[optB88-vdW] rock-salt aluminium phosphide: calculated band gap = 0.00 eV; vs expt.: AlP (phase not stated): band gap 2.5 eV (at 0 or 4 K)
[PBEsol] orthorhombic WCuAl (space group Imma), constrained to the TaCuAl lattice: mean density of states in a window of roughly ±0.2 eV centred on E_F = 0.347 states/eV per atom, ħω_p (directional average) = 3.111 eV, product of resistivity and electron mean free path, averaged over directions = 22.77 10⁻¹⁶ Ω m²
[r²SCAN+D3(BJ)-ATM] tetragonal InBiV2O8 (space group I-4m2): electron effective mass m* = 2.95 m_e
[PET-OMat-S (machine-learned potential)] NbW2MoC4 (space group Cmm2): modulus of rigidity (Hill average) = 221.0 GPa, Young's modulus (Voigt–Reuss–Hill average) = 545.0 GPa, Poisson's ratio (Voigt–Reuss–Hill average) = 0.233, polycrystalline P-wave velocity = 7.392 km s⁻¹, v_t (polycrystal) = 4.362 km s⁻¹, Θ_D (elastic) = 650.9 K